- Mo2Ge3 (C2/m), (001) surface, 8.0 Å film: BEEF-vdW WF 4.76 eV
- Sr2FeO3 (Immm), (010) surface, 7.6 Å film: PBEsol WF 2.11 eV
- WMoC2 (Imm2), (100) surface, 4.3 Å film: r²SCAN WF 4.39 eV
- Al1 Au1 (P6_3/mcm), (0001)-oriented surface, 7.1 Å slab: vdW-DF2 WF 4.84 eV
- CaSb (P63/mmc), (10-10) surface, 8.2 Å film: MS-PBEl WF 2.84 eV
- SrRh2As2 (I4/mmm), (101) surface, 7.6 Å film: HISS WF 4.19 eV
- C1 Ge2 (I4_1/amd), (110)-oriented surface, 11.0 Å slab: PBEsol WF 5.07 eV
- Hf4 Ti1 Zr3 (Pmn2_1), (010)-oriented surface, 12.6 Å slab: HSE06 WF 3.08 eV
- Ag1 Ga1 Mg1 Pt1 (F-43m), (110)-oriented surface, 6.7 Å slab: r²SCAN WF 4.34 eV
- BaPb3 (R-3m), (0001) surface, 22.9 Å film: r²SCAN WF 3.07 eV
- Au2 Ba1 (I4_1/amd), (110)-oriented surface, 6.3 Å slab: r²SCAN WF 2.85 eV
- Ga2 Mo1 Nb2 (P4/mbm), (101)-oriented surface, 6.2 Å slab: HSE06 WF 3.86 eV
- Mn1 Mo1 V2, thin film exposing the (110) face, ~8 Å thick: optB86b-vdW WF 4.86 eV
- Cu2 Pd1 (I4/mmm), (001)-oriented surface, 17.8 Å slab: TM WF 4.52 eV
- Ag2 F8 Rh1 (C2/m), (100)-oriented surface, 4.8 Å slab: HISS (remark: doubtful: this k-mesh is coarse for a metal) WF 7.88 eV
- Ge2 Pd1 Y2 (P4/mbm), (100)-oriented surface, 10.1 Å slab: optB88-vdW WF 3.46 eV
- Ba4 Mg5 Y1, thin film exposing the (110) face, ~12 Å thick, indexed on the ordered crystal's axes: r²SCAN WF 2.49 eV
- Cr1 Rh4 Ti5 (P4/mmm), (101)-oriented surface, 11.7 Å slab: r²SCAN (remark: doubtful) WF 3.90 eV
- TaN (P-62m), (10-10) surface, 16.5 Å film: WC WF 4.46 eV [measured: TaN (phase not stated): work function = 4.3 eV (film, approximate, gate metal)]
- Fe2 Ni5 Pt2, thin film exposing the (100) face, ~12 Å thick, indexed on the ordered crystal's axes: r²SCAN WF 4.81 eV
- Ca8 N4 P1 (F-43m), (001)-oriented surface, 10.5 Å slab: optPBE-vdW WF 2.44 eV
- YRuO4 (P21/c), (001) surface, 10.8 Å film: PBEsol WF 4.56 eV
- C3 Nb2 Ti2 (C2/m), (001)-oriented surface, 15.8 Å slab: v2-sregTM WF 3.53 eV
- Pt2 Ru1 Sc3, thin film exposing the (10-10) face, ≈12-Å-thick layer, film plane {211} in the underlying cubic frame: vdW-DF-C09 WF 3.28 eV
- Sn1 Zr2 (Pnma), (100)-oriented surface, 5.9 Å slab: r²SCAN WF 3.82 eV
- BaFeP (P4/nmm), (100) surface, 17.1 Å film: PBEsol WF 2.77 eV
- Fe3 Mn1 (I4/mmm), (100)-oriented surface, 5.1 Å slab: r²SCAN (remark: doubtful) WF 4.67 eV
- V5W4Ru, (101) film, about 9 Å thick ({510} on the underlying cubic axes), with Nb for the outermost V: HSE06 WF 3.73 eV
- Ni4 Pd1, thin film exposing the (100) face, approximately 7 Å thick, {211} in cubic notation, with platinum replacing the outermost nickel: N12 WF 5.01 eV
- Al1 Mg4 Pd1 (I422), (100)-oriented surface, 6.7 Å slab: PBEsol WF 3.33 eV
- Ga1 Ir2 Ta1, thin film exposing the (100) face, approximately 8 Å in thickness, {110}-oriented in the parent tetragonal frame, indium in place of the outermost gallium: LDA WF 4.61 eV
- Bi1 Fr3, thin film exposing the (110) face, ≈10 Å thick, Fr → Li substitution at the outermost Fr sites: PBEsol WF 2.94 eV